DFT results

Calculations on LiNa<sub>5</sub>TePo<sub>2</sub> (Imm2, no. 44) with GGA-PBEsol yield a mean electronic dielectric constant ε<sub>∞</sub> of 5.059 and an orientationally averaged refractive index in the long-wavelength limit of 2.249.
Calculations on K2H6PbO6 (R-3) with LDA yield a mean electronic dielectric constant ε<sub>∞</sub> of 3.068, an orientationally averaged refractive index in the long-wavelength limit of 1.752 and a birefringence n<sub>∥</sub> − n<sub>⊥</sub> relative to the optic axis of 0.047.
With GGA-PBEsol, we obtain for SnCd<sub>4</sub>Se<sub>5</sub> (Imm2, no. 44) (remark: doubtful) a mean electronic dielectric constant ε<sub>∞</sub> of 8.266 and an orientationally averaged refractive index in the long-wavelength limit of 2.875.
With GGA-PBEsol, we obtain for Mg3Zn4O7 (R3m) (+3% biaxial strain in the (0001) plane, other dimensions held) (remark: doubtful) a mean electronic dielectric constant ε<sub>∞</sub> of 4.261 and an orientationally averaged refractive index in the long-wavelength limit of 2.064.
With r2SCAN+D3(BJ)-ATM, we obtain for spinel cadmium indate (Fd-3m, no. 227) (under biaxial strain of -1% in the (110) plane) a mean electronic dielectric constant ε<sub>∞</sub> of 4.351 and an orientationally averaged refractive index in the long-wavelength limit of 2.086.
Calculations on sodium hydrogen selenide (P2<sub>1</sub>/m, no. 11) with EV93 yield a mean electronic dielectric constant ε<sub>∞</sub> of 3.425 and an orientationally averaged refractive index in the long-wavelength limit of 1.851.
With GGA-PBEsol, we obtain for AlSc<sub>2</sub>RhS<sub>6</sub> (R-3, no. 148) (remark: doubtful) a mean electronic dielectric constant ε<sub>∞</sub> of 13.29 and an orientationally averaged refractive index in the long-wavelength limit of 3.646.
With r²SCAN, we obtain for ZrMgNa<sub>2</sub>Se<sub>4</sub> (P2/m, no. 10) (remark: doubtful) a mean electronic dielectric constant ε<sub>∞</sub> of 6.556 and an orientationally averaged refractive index in the long-wavelength limit of 2.560.
With r²SCAN, we obtain for Mg<sub>3</sub>ZnSeTe<sub>2</sub>S (Pm, no. 6) a mean electronic dielectric constant ε<sub>∞</sub> of 5.114 and an orientationally averaged refractive index in the long-wavelength limit of 2.261.
Calculations on ordered Ba<sub>0.875</sub>Sr<sub>0.125</sub>Si<sub>2</sub> (Pm, no. 6) with r²SCAN (remark: doubtful) yield a mean electronic dielectric constant ε<sub>∞</sub> of 10.45 and an orientationally averaged refractive index in the long-wavelength limit of 3.232.
Calculations on scandium(III) chloride (Pm-3m, no. 221) with EV93 yield a mean electronic dielectric constant ε<sub>∞</sub> of 3.342, an orientationally averaged refractive index in the long-wavelength limit of 1.828 and a birefringence n<sub>∥</sub> − n<sub>⊥</sub> relative to the optic axis of 0.000.
Calculations on Ca<sub>4</sub>AsPF<sub>2</sub> (Pmm2, no. 25) with r2SCAN+D4 (remark: doubtful) yield a mean electronic dielectric constant ε<sub>∞</sub> of 5.656 and an orientationally averaged refractive index in the long-wavelength limit of 2.378.
Calculations on HgLi<sub>2</sub>GeS<sub>2</sub>Te<sub>2</sub> (C2, no. 5) with GGA-PBEsol (remark: doubtful) yield a mean electronic dielectric constant ε<sub>∞</sub> of 8.564 and an orientationally averaged refractive index in the long-wavelength limit of 2.926.
With GGA-PBEsol, we obtain for CsNaLiLaI6 (R3) a mean electronic dielectric constant ε<sub>∞</sub> of 3.797, an orientationally averaged refractive index in the long-wavelength limit of 1.949 and a birefringence n<sub>∥</sub> − n<sub>⊥</sub> relative to the optic axis of -0.031.
With GGA-PBEsol, we obtain for Rh<sub>4</sub>As<sub>4</sub>SeS<sub>3</sub> (R3, no. 146) a mean electronic dielectric constant ε<sub>∞</sub> of 19.40 and an orientationally averaged refractive index in the long-wavelength limit of 4.405.
Calculations on GaIn<sub>2</sub>NaF<sub>6</sub> (Fm-3m, no. 225) with LDA yield a mean electronic dielectric constant ε<sub>∞</sub> of 3.600, an orientationally averaged refractive index in the long-wavelength limit of 1.897 and a birefringence n<sub>∥</sub> − n<sub>⊥</sub> relative to the optic axis of 0.000.